Computed values

With DFT (LDA), we obtain for the neutral point defect V_W in WMoSTe3 (P-3m1) (supercell size: 36 atoms, reference: pure elements) (remark: doubtful: it includes the strain energy of another functional's geometry) a formation enthalpy of 2.7 eV.

Calculations on the (010) surface of AlBNP (Cm) (4.6 Å film) with DFT-PBE yield a computed bandgap energy of 0.0 eV.

With PBE0@PBE, we obtain for a sheet of Hf3S4Se2 (Cm) (1 layer) an EA of 4.4 eV.

Calculations on zinc-blende cadmium(II) selenide with PBE+D4 yield a compression modulus of 49 GPa. In the lab, CdSe (P63mc) shows a bulk modulus of 55 GPa.

Calculations on BeHgZn2Se2Te2 (Pmm2) with DFT-PBEsol yield a m_e* of 0.07 m₀.

Calculations on rock-salt ZnO (Fm-3m) with MACE-MPA-0+D3(BJ) (machine-learned potential) yield a maximum zone-centre vibrational frequency of the computational cell of 453.7 cm⁻¹.

Calculations on the (001) surface of rock-salt MgS (Fm-3m) (15.7 Å film) with DFT-PBEsol yield an ionization energy of 5.5 eV.

Calculations on ScIn2N3 (Cc) with DFT-PBEsol (remark: doubtful: it includes the strain energy of another functional's geometry) yield a ΔH_f of -0.6 eV per atom.

Calculations on a neutral vanadium-on-Ta antisite defect in TaVC (P3m1) (supercell size: 27 atoms, reference: pure elements) with WC (remark: doubtful: it includes the strain energy of another functional's geometry) yield a formation enthalpy of 0.3 eV.

Calculations on the (11-20) facet of In2GaAs2Sb (P3m1) (film 6.5 angstroms in thickness) with DFT-PBEsol yield an EA of 4.6 eV.

With DFT-PBEsol, we obtain for PtNiGeSi (P2_1/m) a volume of 14 Å³/atom.

Calculations on the (1 1 1) facet of YSn3 (Pm-3m) (film 8.0 angstroms in thickness) with DFT-PBE (remark: doubtful) yield a N(E) within ~0.2 eV of E_F of 0.359 states/eV per atom.

With DFT-PBEsol, we obtain for the point defect Ga_Ge in GeSi9 (R3m) (site fraction 1/4) (remark: doubtful) a net magnetic moment of the simulation cell (spin only) of 0.455 Bohr magnetons and a highest spin moment of any atom of 0.031 Bohr magnetons.

Calculations on the neutral point defect As_P (next to 4 Al) in Al7GaP4As4 (Pmm2) (cell size N_atoms = 32) with DFT-PBE yield a mean radial displacement of the defect's first coordination shell (positive outward) of 0.067 Å and a displacement d_max of the most displaced host atom of 0.068 Å.

Calculations on YAlO3 (yttrium monoaluminate) (R-3c) with DFT (LDA) yield a ΔH_f of -3.8 eV per atom. In experiments on YAlO3 (perovskite, Pnma), the formation enthalpy is -1813.4 kJ/mol, or -3.7589 eV/atom (298 K).

With r2SCAN+D3(BJ), we obtain for Mg4I5Br3 (Cm) a unit-cell parameter a of 13.91 Å, a b-axis length of 8.075 Å, a c-axis lattice parameter of 6.772 Å, a ρ_calc of 4.244 g/cc, a ⟨d_NN⟩ of 2.780 Å and an interaxial angle β in the conventional cell of 91.92 degrees.

Calculations on the (0 1 0) facet of InGaN2 (Pmc2_1) (film 5.8 angstroms in thickness) with DFT-PBEsol yield an EA of 4.3 eV.

Calculations on Pt3Se4S2 (R3) with DFT-PBEsol yield a unit-cell parameter a of 6.400 Å, a c-axis lattice parameter of 14.52 Å, a ρ_calc of 9.334 g/cc, a ⟨d_NN⟩ of 2.451 Å and a Se–neighbour distance averaged over the 3 closest atoms of 2.500 Å.

Calculations on the (1 0 0) facet of HfO2 (hafnium dioxide) (P4_2/nmc) (film 9.0 angstroms in thickness) with DFT-PBEsol yield an ionization energy of 5.1 eV.

Calculations on the point defect Zn_Ga in GaIn3N4 (P-43m) (site fraction 1/4) with DFT-PBE yield a unit-cell parameter a of 4.922 Å, a mean distance between the dopant and its 4 nearest neighbours of 2.076 Å and a volumetric strain based on volume per atom of 0.335 %.

With DFT-PBEsol, we obtain for the (110) surface of Fe3Co2Ni (P4/mmm) (4.0 Å film) a magnetic moment per atom of 2.1 μB per atom.

With revPBE+D3, we obtain for the (10-10) facet of 6H-zinc(II) sulfide (film 10.8 angstroms in thickness) a surface formation energy of 1.2 J m-2.

With PET-OMAD-S (machine-learned potential), we obtain for HgPb2Sn (Cm) (remark: doubtful) a volume of 27 Å³/atom.

Calculations on Na2TaNbO6 (C2) with MACE-MPA-0 (machine-learned potential) yield a volume of 14 Å³/atom.

Calculations on the point defect Cl_C in HfTaC2 (R-3m) (12.5% Cl doping) with DFT (LDA) yield a unit-cell parameter a of 3.234 Å, a c-axis lattice parameter of 15.86 Å, a mean distance between the dopant and its 6 nearest neighbours of 2.479 Å and a volumetric strain based on volume per atom of 5.516 %.

Calculations on CdHgSTe (P3m1) with SevenNet-l3i5 (machine-learned potential) yield a Voigt–Reuss–Hill shear modulus of 10.48 GPa, a Hill Young's modulus E_H of 28.73 GPa, a stiffness matrix element C11 of 50.86 GPa, a stiffness matrix element C12 of 33.03 GPa, a stiffness matrix element C13 of 26.02 GPa and a stiffness matrix element C33 of 62.01 GPa.

Calculations on a neutral S-on-W antisite in a sheet of WS2 (36-atom cell) with DFT-HSE06 yield a computed energy gap between occupied and unoccupied states of 0.869 eV.

With DFT-PBE, we obtain for the (1 0 0) facet of Hf5C2N3 (R-3m) (film 11.2 angstroms in thickness) a vacuum work function of 4.7 eV.

Calculations on HfPtS2Se2 (Pm) with MACE-MPA-0+D3(BJ) (machine-learned potential) yield a volume of 22 Å³/atom.

Calculations on a freestanding sheet of I-copper tungsten sulfide (3L) with DFT-HSE06 yield an EA of 4.1 eV.

Calculations on the neutral point defect H_i in Ta2PdS6 (C2/m) (cell size N_atoms = 27) with r2SCAN+rVV10 yield a N(E) within ~0.4 eV of E_F of 0.150 states/eV per atom.

With PBE0@PBE, we obtain for the point defect Na_Li (site 1 of 2) in Li2TaNbO6 (R3) (site fraction 1/8) a computed largest spacing between adjacent energy levels near the Fermi level of 6.077 eV and a computed energy gap between occupied and unoccupied states of 6.077 eV.